First-principles data

low-density a-InGaZnO4 model with ρ = 4.75 g·cm⁻³, O atom (neighbours Ga at 1.84 Å (which has 4 O), Zn at 1.94 Å (4 O), In at 2.14 Å (5 O)), defect-free quenched configuration #1, spectral broadening 1 eV, measured ZnO peak used as the energy calibration standard | LAK with a full core hole on r2SCAN geometries (remark: such values missed their lab check; a learned potential made the glass) | onset energy of the oxygen K-edge NEXAFS spectrum at the 0.25 Mb level 531.53 eV | intensity-weighted mean energy of the O K-edge absorption (528–548 eV) 538.56 eV | O K-edge XAS peak position (1st of 4 peaks) 533.2 eV | position of the 2nd of 4 oxygen K-edge absorption peaks 535.8 eV | O K-edge absorption peak energy (3rd of 4 peaks) 543.4 eV | E_peak (O K-edge XAS, peak 4 of 4) 546.2 eV